Calculated properties

Compound	Symmetry	Functional	Calculated absorption threshold measured from the band-gap energy [eV]	Direct absorption onset at α = 10 μm⁻¹ [eV]	Absorption coefficient at 589 nm from direct transitions [per μm]	Photovoltaic efficiency limit of a 0.5 μm film from direct optical transitions [%]
BaCo$_{2}$N$_{4}$Sr$_{4}$	P4/ncc	r²SCAN shifted to the HSE06 gap	0.21	1.69	9.9	26.7
I$_{6}$InRh	C2	r²SCAN+rVV10 shifted to the HSE06 gap	0.28	2.54	0.00	12.8
indium zinc sulfide	P2/m	r²SCAN+rVV10 shifted to the HSE06 gap	0.12	3.60	0.00	8.9
CsRbAu2	Amm2	r²SCAN shifted to the HSE06 gap with spin–orbit coupling	0.19	1.23	28	2.6
Na2AlRh2O6	C2/m	r²SCAN shifted to the HSE06 gap	0.01	2.03	12	21.6
Tl4La3NpS8	R-3m	r²SCAN+rVV10 shifted to the HSE06 gap	0.02	2.75	0.00	13.4
Li$_{3}$NpRh$_{2}$Se$_{6}$	C2/m	r²SCAN shifted to the HSE06 gap	0.12	1.48	19	29.8
Ba$_{4}$ClFN$_{2}$	R$\bar{3}$m	r²SCAN+rVV10 shifted to the HSE06 gap	0.27	3.05	0.64	18.8